DFT results

When the gas-phase dissociative ionization e⁻ + Si(NMe2)2(NEtMe) → Si(NMe2)(NEtMe)⁺ + NMe2 + 2 e⁻ is calculated with ωB97M-V//ωB97X-D3(BJ) (remark: not checked against measurements), the thermochemical threshold energy at 0 K is 9.32 eV.
We ran ωB97M-V//ωB97X-D3(BJ) on electron-impact ion-pair formation from gas-phase SFBr giving SF⁺ and Br⁻ (remark: not checked against measurements) and found that its thermochemical threshold energy at 0 K is 9.17 eV.
When the gas-phase ion-pair formation e⁻ + Co(EtCp)2 → Co(EtCp)⁺ + EtCp⁻ + e⁻ is calculated with PBE0-D3(BJ)//ωB97X-D3(BJ) (remark: not checked against measurements), the thermochemical threshold energy at 0 K is 8.40 eV.
When dissociative ionization of gas-phase CrO₂Br by electron impact to give CrO₂⁺ + Br + 2e⁻ is calculated with r2SCAN-D4//ωB97X-D3(BJ) (remark: not checked against measurements), the thermochemical threshold energy at 0 K is 13.00 eV.
When the gas-phase dissociative ionization e⁻ + CH2NHMe → NHMe + CH2⁺ + 2 e⁻ (parent molecule: methylaminomethyl radical) is calculated with r2SCAN-D4//ωB97X-D3(BJ) (remark: not checked against measurements), the thermochemical threshold energy at 0 K is 14.59 eV.
When dissociative attachment of a free electron to an isolated CS molecule to form C⁻ and S is calculated with r2SCAN-D4//ωB97X-D3(BJ) (remark: not checked against measurements), the thermochemical threshold energy at 0 K is 5.74 eV.
When the gas-phase DEA pathway from Sn(SH)₃ to the fragment anion SH⁻ and its neutral counterpart Sn(SH)₂ is calculated with CCSD(T)//ωB97X-D3(BJ) (remark: not checked against measurements), the thermochemical threshold energy at 0 K is -1.06 eV.
When the gas-phase dissociative electron attachment e⁻ + Sn(NMe2) → Sn⁻ + NMe2 is calculated with PBE0-D3(BJ)//ωB97X-D3(BJ) (remark: not checked against measurements), the thermochemical threshold energy at 0 K is 1.20 eV.
When loss of a neutral Sb atom on electron ionization of gaseous Sb(OH) to leave OH⁺ and 2 free electrons is calculated with r2SCAN-D4//ωB97X-D3(BJ) (remark: not checked against measurements), the thermochemical threshold energy at 0 K is 16.04 eV.
When the gas-phase dissociative ionization e⁻ + InEt2(hmds) → InEt(hmds) + C2H5⁺ + 2 e⁻ (hmds: bis(trimethylsilyl)amido) is calculated with r2SCAN-D4//ωB97X-D3(BJ) (remark: not checked against measurements), the thermochemical threshold energy at 0 K is 10.42 eV.
When the gas-phase ion-pair formation e⁻ + InCl(OiPr) → In(OiPr)⁺ + Cl⁻ + e⁻ is calculated with ωB97M-V//ωB97X-D3(BJ) (remark: not checked against measurements), the thermochemical threshold energy at 0 K is 6.66 eV.
When the gas-phase dissociative ionization e⁻ + Si(OMe)3(OCH2CF3) → Si(OMe)3 + OCH2CF3⁺ (rearranged) + 2 e⁻ is calculated with r2SCAN-D4//ωB97X-D3(BJ) (remark: not checked against measurements), the thermochemical threshold energy at 0 K is 13.02 eV.